First-principles data

InGaZnO4 in a low-density amorphous state at 5.24 g/cm³, Zn atom (bonded to 4 O at 1.98 to 2.09 Å), defect-free, quenched sample 2; LAK on r2SCAN geometries (remark: such values missed their lab check; a learned potential made the glass); quadrupole coupling C_Q of ⁶⁷Zn: 18.5 MHz